Computed values

Calculations on CuPt-ordered Ga2AsP with the study of doping limits (r2SCAN, against HSE06's band edges) yield an n-type Fermi-level limit below E_C of 0.00 eV and a p-type Fermi-level pinning energy above the valence-band maximum of -0.78 eV.